First-principles data

r²SCAN ΔSCF on r²SCAN+rVV10 geometries run on uncovered (111) face of copper, Sn atom (in C6H18N3Sn; bonded to 3 N, and to 3 Cu of the surface) of reacted Sn(NMe2)4 (split into C6H18N3Sn (on Cu) and C2H6N (on Cu)), coverage 0.67 per nm² (remark: not checked against measurements; other products may be lower) finished: core-level Sn 3d5/2 binding-energy shift (relative to Sn bonded to 4 N in gaseous Sn(NMe2)4, after adding the adsorbate-free surface's work function) = -1.20 eV, initial-state part of the Sn 3d5/2 shift (relative to Sn bonded to 4 N in gaseous Sn(NMe2)4, after adding the adsorbate-free surface's work function) = 1.15 eV, final-state (screening) part of the Sn 3d5/2 shift (relative to Sn bonded to 4 N in gaseous Sn(NMe2)4, after adding the adsorbate-free surface's work function) = -2.35 eV
PBEsol ΔSCF on r²SCAN+rVV10 geometries run on OH/H-terminated Si(100)-(2×1) (one of each per dimer, all OH on the same side of the dimer row), Sn atom (in Cl3Sn; bonded to 3 Cl, and to Si of the surface) of reacted SnCl4 (split into Cl3Sn (on Si) and Cl (on Si)), coverage 0.85 per nm² (remark: not checked against measurements; the surface is metastable, as it has a lower form; other products may be lower; less sure, as electrons probably drifted into a level that the hole pulls down) finished: shift in Sn 3d5/2 core ionisation energy relative to tin attached to 4 Cl in SnCl₄ gas = -3.41 eV
RPBE ΔSCF on r²SCAN+rVV10 geometries run on bare NiSi(010), in the setting Pnma, whose b is the shortest axis, Sn atom (bonded to 4 N, and to Si and Ni of the surface) of intact adsorbed Sn(NMe2)4, coverage 0.44 per nm² (remark: not checked against measurements; the thin slab distorts; the surface is metastable, as it has a lower form; at best metastable, as a reacted form is lower) finished: core-level Sn 3d5/2 binding-energy shift (relative to Sn bonded to 4 N in gaseous Sn(NMe2)4, after adding the adsorbate-free surface's work function) = -1.65 eV